Computed values

HSE06 on r²SCAN+rVV10 geometries gives monolayer GeS (SnS type) (at +1% biaxial strain, relaxed from a polar start) (remark: not checked against measurements) a valence-band maximum (VBM) at Γ vs. vacuum above the slab of -5.578 eV and an energy of the conduction band bottom at 0.77 of the Γ-to-Y line with the top-side vacuum level set to zero of -3.112 eV.
DFT-LDA predicts that a 5-layer stack of MoS2 in AbA CaC BcB CaC AcA stacking (sites lettered from the bottom, anions in capitals) (remark: not checked against measurements) has a valence band edge referenced to the upper vacuum level of -5.436 eV and a CBM energy referenced to the top-surface vacuum level of -4.631 eV.